Computed values

Compound, Space group, Method, BaMgAg–SrMgAg mixing energy (I4/mmm endmembers as reference) [meV atom⁻¹]
orthorhombic ordered Ba₀.₅Sr₀.₅MgAg, Fmm2, PET-OMat-S (machine-learned potential), 1.513